{"compound": "Pca2₁ ZrO2 with 18.8% Sc on cation sites, compensated by vacancies on 4.69% of O sites", "system": "stress-free, one quasi-random Zr26Sc6O61 cell, single domain, axis 1 the long one and 3 along the polarization as counted from fluorite", "method": "DFT-HSE06", "remark": "not checked against measurements; the polar phase is strongly distorted; a more distorted form of the stress-free polar phase is lower", "elastic constant C11 [GPa]": 271, "elastic constant C22 [GPa]": 385, "elastic constant C33 [GPa]": 398, "elastic constant C23 [GPa]": 125, "elastic constant C13 [GPa]": 84, "elastic constant C12 [GPa]": 122}
{"compound": "the reaction ZnF* + H* → Zn* + HF* on Rh(111)", "method": "r²SCAN+rVV10//rev-vdW-DF2", "remark": "this method puts whole depositions too far uphill; the slab's lower magnetic state isn't used", "energy of reaction with all species adsorbed separately [eV]": 1.02}